When Cr2Fe5Ni in I4/mmm, No. 139 is calculated with PBEsol (remark: doubtful), the formation energy is 0.0 eV per atom.

We ran HSE06 on Y2NiAl4Si2 in I4/mmm, No. 139 (remark: doubtful: it includes the strain energy of another functional's geometry) and found that its formation energy is -0.7 eV per atom.

When ordered Cd0.6Mg0.4Se0.8Te0.2 in Imm2, No. 44 is calculated with r2SCAN, the formation energy is -1.0 eV per atom.

When KMn2H7 in Cmmm, No. 65 is calculated with LDA (remark: doubtful: it includes the strain energy of another functional's geometry), the formation energy is -0.1 eV per atom.

When Li2SnF6 in P-31m is calculated with PBEsol, the formation energy is -2.8 eV per atom.

We ran rev-vdW-DF2 on Hf2SnSe6 in P-31m, No. 162 and found that its formation energy is -1.0 eV per atom.

When CaCdSn in P6_3/mmc, No. 194 is calculated with PBEsol, the formation energy is -0.5 eV per atom.

When Zr3PdNiCuAl3 in P-6 is calculated with PBEsol, the formation energy is -0.6 eV per atom.

When Y3PdIn5 in P-62m, No. 189 is calculated with MACE-MPA-0 (machine-learned potential), the formation energy is -0.6 eV per atom.

We ran r2SCAN-L on Pd5Si2 in C2/c, No. 15 (remark: doubtful: it includes the strain energy of another functional's geometry) and found that its formation energy is -0.5 eV per atom.

When TeO2Cl2 in Fdd2, No. 43 is calculated with LDA (remark: doubtful: it includes the strain energy of another functional's geometry), the formation energy is -0.6 eV per atom.

When Ti2Ni2In in P4/mbm, No. 127 is calculated with LAK (remark: doubtful: it includes the strain energy of another functional's geometry), the formation energy is -0.3 eV per atom.

When C14H10N2 in P2_1/c, No. 14 is calculated with r2SCAN+D3(BJ), the formation energy is 0.0 eV per atom.

We ran LDA on Mo2ReSnS8 in Pm, No. 6 (remark: doubtful: it includes the strain energy of another functional's geometry) and found that its formation energy is -0.7 eV per atom.

When Ca2Ni3CuSnSi in P3m1, No. 156 is calculated with r2SCAN, the formation energy is -0.3 eV per atom.

When Cr5Al in C2/m, No. 12 is calculated with SCAN (remark: doubtful: it includes the strain energy of another functional's geometry), the formation energy is 0.0 eV per atom.

When Fe3Ni in Cmmm, No. 65 is calculated with PET-OMat-S (machine-learned potential), the formation energy is 0.0 eV per atom.

When In3Al2AsSb4 in Imm2 is calculated with r2SCAN, the formation energy is -0.3 eV per atom.

When Sc3Pt in Cmcm, No. 63 is calculated with r2SCAN, the formation energy is -0.7 eV per atom.

We ran GAM on GaLuO3 in P2/m, No. 10 and found that its formation energy is -2.2 eV per atom.

We ran PBEsol on Ga2AlB2As5 in R3m, No. 160 and found that its formation energy is 0.0 eV per atom.

When LiRa2ReO6 in Fm-3m is calculated with revTPSS, the formation energy is -2.3 eV per atom.

We ran vdW-DF3-opt1 on YIrP in P-6m2, No. 187 and found that its formation energy is -1.2 eV per atom.

When TaAg3Al2 in P6_3/mmc, No. 194 is calculated with HSE06, the formation energy is 0.1 eV per atom.

When HfPd9Si2 in P4/mmm is calculated with SCAN (remark: doubtful: it includes the strain energy of another functional's geometry), the formation energy is -0.6 eV per atom.

We ran r2SCAN-L on Mg3Pd4Ga2 in P-3m1 and found that its formation energy is -0.6 eV per atom.

We ran rev-vdW-DF2 on SnH3Br in Pmn2_1, No. 31 and found that its formation energy is -0.1 eV per atom.

When ordered In0.5Ga1.5NAs in P3m1, No. 156 is calculated with PET-OMAD-S (machine-learned potential), the formation energy is -0.1 eV per atom.

When CdHg3Zn4Se8 in P3m1 is calculated with vdW-DF3-opt1 (remark: doubtful: it includes the strain energy of another functional's geometry), the formation energy is -0.5 eV per atom.

When WAl12 in Im-3 is calculated with SevenNet-l3i5 (machine-learned potential), the formation energy is -0.1 eV per atom.

When Ag4SeF2 in I4/mmm, No. 139 is calculated with PBEsol, the formation energy is -0.4 eV per atom.

We ran r2SCAN on RuNiAl2 in P4/mmm and found that its formation energy is -0.7 eV per atom.